Calculated properties

Q: What does hybrid DFT (HSE06) give for monoclinic scheelite VBiO4?
A: The formation energy per atom is -1.95 eV atom⁻¹.

Q: What does hybrid DFT (HSE06) give for MoSiN2 [P3m1] (remark: doubtful: it includes the strain energy of another functional's geometry)?
A: The formation energy per atom is -0.62 eV atom⁻¹.

Q: What does DFT (PBEsol) give for Zr3Ti3MgSe2 [P-62m]?
A: The formation energy per atom is -0.56 eV atom⁻¹.

Q: What does optB88-vdW give for Mg5Pd [P4/mmm] (remark: doubtful: it relaxed to a cell whose proportions differ from the given one's by over 8%)?
A: The formation energy per atom is -0.26 eV atom⁻¹.

Task: estimate the MACE-MPA-0 (machine-learned potential) result for ScTiFe3Re [R3m] (remark: not the ground state).
Answer: formation energy per atom -0.24 eV atom⁻¹

Task: estimate the hybrid DFT (HSE06) result for B7PSb6 [I-4m2] (remark: doubtful: it includes the strain energy of another functional's geometry).
Answer: formation energy per atom 0.26 eV atom⁻¹

Q: What does DFT (LDA) give for Os3 Ru1 Se8 [R-3] (remark: doubtful: it includes the strain energy of another functional's geometry)?
A: The formation energy per atom is -0.32 eV atom⁻¹.

Task: estimate the DFT (PBEsol) result for Ba1 Ga2 In2 Mg4 Sr1 [Amm2].
Answer: formation energy per atom -0.33 eV atom⁻¹